Within r2SCAN meta-GGA, a neutral O-site vacancy (V_O) in 6H-Ta2Ba4O9 in P63/m, no. 176 (site 6h at 0.47 0.05 0.25, O-rich) is found to have a formation energy of 6.0 eV.
A neutral Sn vacancy in FeSn2 in I4/mcm (Sn-rich) was studied in r2SCAN meta-GGA, where its formation energy equals 1.2 eV.
A neutral Co-site vacancy (V_Co) in GaCoMn2 in Imm2, no. 44 (Co-rich) was studied in r2SCAN meta-GGA, where its formation energy equals 1.3 eV.
A neutral B-site vacancy (V_B) in MnBO3 in C2/c, no. 15 (B-rich) was studied in r2SCAN+U, where its formation energy equals 8.7 eV.
Within r2SCAN meta-GGA, a neutral O-site vacancy (V_O) in parsonsite (Pb2UO10P2) (site 2i at 0.36 0.36 0.89, O-rich) is found to have a formation energy of 3.8 eV.
A neutral H vacancy in C14H12InN5O8 in Aea2 (site 8b at 0.04 0.06 0.65, H-rich) was studied in r2SCAN+rVV10, where its formation energy equals 2.2 eV.
Within r2SCAN+rVV10, a neutral Te vacancy in Pb7SnTe8 in Fm-3m (site 24e at 0.25 0 0, Te-rich) is found to have a formation energy of 2.3 eV.
A neutral Si-site vacancy (V_Si) in MgCaSi in Pnma, no. 62 (Si-rich) was studied in r2SCAN meta-GGA, where its formation energy equals 2.5 eV.